Formula, Space group, Theory, Enthalpy of formation [eV/atom], experiment
iron monoxide, C2/c, HSE06, -1.5, "FeO (wüstite, Fm-3m): formation enthalpy -272 kJ/mol (298.15 K, actual composition about Fe0.95O)"
La2OsB10, Pbam, r²SCAN, -0.6, -
Ni5Ir3, Cmmm, PBEsol, 0.0, -
chalcopyrite magnesium germanium diphosphide, -, r²SCAN, -0.4, -
boron subphosphide, R-3m, r²SCAN, -0.3, "formation enthalpy -129.7 kJ/mol (298 K, from white phosphorus; uncertainty up to 25 kcal/mol; assumed Debye temperature used, vapour equilibrium)"
CaFe2O4-type NaTi2O4, -, r²SCAN, -3.0, -
Ba4AlSbO8, Cmmm, r²SCAN, -2.8, -
anhydrous calcium sulfate, Pnma, r²SCAN, -2.3, CaSO4 (Cmcm): formation enthalpy -1432.7 kJ/mol (298 K)
Ag3V4O12, P1, r2SCAN+U, -1.8, -
HfPd2Cu, I4/mmm, r²SCAN, -0.7, -
Sr2FeAlO6, Fm-3m, r2SCANh, -2.6, -
potassium tetrahydroaluminate, Pnma, r²SCAN, -0.3, "formation enthalpy -183.7 kJ/mol, or -0.3173 eV/atom (single crystal, 298 K)"
Li6MgGa2, R-3m, r²SCAN, -0.2, -
MnPdGe, P-62m, r²SCAN, -0.4, -
BaAgAs, P63/mmc, r²SCAN, -0.9, -
Cu13Ga2, P-1, r²SCAN, 0.0, -